When a capacitor stack at 0 V (film: wurtzite ZnO (0001), both electrodes: Ti (0001)) (8 cation planes thick, hcp Ti strained to fit the film, single domain, at the interface that the polarization points away from) is calculated with r2SCAN+rVV10 (remark: not checked against measurements; an electrode reconstructed; an interface reacted), the interplanar distance from the film's interfacial cation layer to the nearest electrode plane is 2.77 angstrom, the rumpling of the electrode's first atomic plane is 1.25 angstrom, the areal charge density σ of the nearer electrode half from Bader analysis is 16.54 e/nm², the average net Bader charge of the outermost O in the film is -1.36 e and the z(outermost O) − z(outermost cations) in the film (z pointing outward) is 4.06 angstrom.

We ran r2SCAN+rVV10 on a w-Al₀.₆₇Sc₀.₃₃N(0001) capacitor (Mo(110) electrodes, shorted, V = 0) (8 cation planes thick, ordered alloy with zigzag chains of the rarer cation, bcc Mo strained to fit the film, single domain, with Mg in place of all the outermost cations at its top interface, polarized toward the top interface, at the interface that the polarization points away from) (remark: not checked against measurements; an interface reacted) and found that its interplanar distance from the film's interfacial cation layer to the nearest electrode plane is 2.55 angstrom, its rumpling of the electrode's first atomic plane is 0.28 angstrom, its areal charge density σ of the nearer electrode half from Bader analysis is 3.30 e/nm², its average net Bader charge of the outermost N in the film is -2.03 e and its z(outermost N) − z(outermost cations) in the film (z pointing outward) is 0.86 angstrom.

We ran r2SCAN+rVV10 on a polar Pca2_1 Hf₀.₅Zr₀.₅O₂(001) slab between the (110) faces of two molybdenum electrodes shorted together (8 cation planes thick, ordered alloy, bcc Mo strained to fit the film, abrupt single-domain model, polarization counted from cubic fluorite, with Ru in place of the metal of the electrode's first plane at its top interface, polarized toward the top interface, at the interface that the polarization points away from) (remark: not checked against measurements; an electrode reconstructed) and found that its interplanar distance from the film's interfacial cation layer to the nearest electrode plane is 2.81 angstrom, its rumpling of the electrode's first atomic plane is 0.27 angstrom, its areal charge density σ of the nearer electrode half from Bader analysis is 3.30 e/nm², its average net Bader charge of the outermost O in the film is -1.24 e and its z(outermost O) − z(outermost cations) in the film (z pointing outward) is 1.50 angstrom.

When a shorted capacitor of polar (Pca21) Hf0.5Zr0.5O2 (001) between N-ended TiN(111) electrodes (8 cation planes thick, ordered alloy, rock-salt TiN strained to fit the film, abrupt single-domain model, polarization counted from cubic fluorite, with 1 O removed for each outermost cation at its top interface, polarized away from the top interface, at the interface that the polarization points away from) is calculated with r2SCAN+rVV10 (remark: not checked against measurements), the interplanar distance from the film's interfacial cation layer to the nearest electrode plane is 1.75 angstrom, the rumpling of the electrode's first atomic plane is 0.19 angstrom and the areal charge density σ of the nearer electrode half from Bader analysis is -6.53 e/nm².

We ran r2SCAN+rVV10 on a wurtzite-phase GaN(0001) capacitor with RuO₂-terminated SrRuO₃(001) top and bottom electrodes shorted together (8 cation planes thick, cubic perovskite SrRuO3 strained to fit the film, single domain, at the interface that the polarization points away from) (remark: not checked against measurements; an electrode reconstructed; an interface reacted) and found that its interplanar distance from the film's interfacial cation layer to the nearest electrode plane is 2.66 angstrom, its rumpling of the electrode's first atomic plane is 2.98 angstrom, its areal charge density σ of the nearer electrode half from Bader analysis is -0.03 e/nm², its average net Bader charge of the outermost N in the film is -1.27 e and its z(outermost N) − z(outermost cations) in the film (z pointing outward) is 1.76 angstrom.

When a polar orthorhombic Hf₀.₅Zr₀.₅O₂(001) thin film (space group Pca2_1) with silicon-terminated CoSi₂(001) top and bottom electrodes shorted together (8 cation planes thick, ordered alloy, fluorite-type CoSi2 strained to fit the film, abrupt single-domain model, polarization counted from cubic fluorite, with 1 O added for each outermost cation at its top interface, polarized toward the top interface, at the interface that the polarization points away from) is calculated with r2SCAN+rVV10 (remark: not checked against measurements; the electrode is strained by up to 5.1%; an electrode reconstructed), the interplanar distance from the film's interfacial cation layer to the nearest electrode plane is 2.84 angstrom, the rumpling of the electrode's first atomic plane is 0.09 angstrom, the areal charge density σ of the nearer electrode half from Bader analysis is 4.25 e/nm², the average net Bader charge of the outermost O in the film is -1.50 e and the z(outermost O) − z(outermost cations) in the film (z pointing outward) is 1.21 angstrom.

We ran r2SCAN+rVV10 on a w-ZnO(0001) capacitor (W(110) electrodes, shorted, V = 0) (8 cation planes thick, bcc W strained to fit the film, single domain, at the interface that the polarization points toward) (remark: not checked against measurements; an interface reacted; the film reconstructed here) and found that its interplanar distance from the film's interfacial cation layer to the nearest electrode plane is 2.36 angstrom, its rumpling of the electrode's first atomic plane is 0.12 angstrom, its areal charge density σ of the nearer electrode half from Bader analysis is 4.21 e/nm², its average net Bader charge of the outermost O in the film is -1.22 e and its z(outermost O) − z(outermost cations) in the film (z pointing outward) is 1.18 angstrom.

When a polar Pca2_1 ZrO₂(001) slab between the (110) faces of two molybdenum electrodes shorted together (8 cation planes thick, bcc Mo strained to fit the film, abrupt single-domain model, polarization counted from cubic fluorite, with 1/2 O removed for each outermost cation at its top interface, polarized away from the top interface, at the interface that the polarization points toward) is calculated with r2SCAN+rVV10 (remark: not checked against measurements; the film reconstructed here), the interplanar distance from the film's interfacial cation layer to the nearest electrode plane is 2.55 angstrom, the rumpling of the electrode's first atomic plane is 0.41 angstrom, the areal charge density σ of the nearer electrode half from Bader analysis is 0.51 e/nm², the average net Bader charge of the outermost O in the film is -1.26 e and the z(outermost O) − z(outermost cations) in the film (z pointing outward) is 1.26 angstrom.

When a short-circuited metal-ferroelectric-metal capacitor of P4mm PbTiO₃(001) with RuO₂-terminated SrRuO₃(001) as the metal (17 cation planes thick, ending in PbO, cubic perovskite SrRuO3 strained to fit the film, abrupt single-domain model, with Ca in place of all the outermost cations at its top interface, polarized toward the top interface, at the interface that the polarization points away from) is calculated with r2SCAN+rVV10 (remark: not checked against measurements), the interplanar distance from the film's interfacial cation layer to the nearest electrode plane is 2.30 angstrom, the rumpling of the electrode's first atomic plane is 0.11 angstrom, the areal charge density σ of the nearer electrode half from Bader analysis is 0.05 e/nm², the average net Bader charge of the outermost O in the film is -1.10 e and the z(outermost O) − z(outermost cations) in the film (z pointing outward) is 0.28 angstrom.